Simulation summary

1T-HfS2, +1% [1-100] uniaxial strain by PBE+D3(BJ) → lowest q = 0 optical phonon frequency ν_opt (minus sign if imaginary) 150.1 cm⁻¹, mean high-frequency relative permittivity 8.917, n_avg (long-wavelength limit, mean over directions) 2.986 [observed: unstrained HfS2 (CdI2 type, P-3m1): electronic permittivity 5.3 (in the basal plane, 298 K, infrared reflectance); unstrained HfS2 (P-3m1): refractive index 2.49]
Zr3CN2 (#164), (11-20) in-plane biaxial strain of -0.75% by PBEsol → lattice constant a 3.238 Å, c 7.877 Å, density 7.238 g/cc, mean NN distance 2.267 Å, d_min(N–first shell) 2.256 Å, longest N–X distance (X = first-shell neighbor) 2.323 Å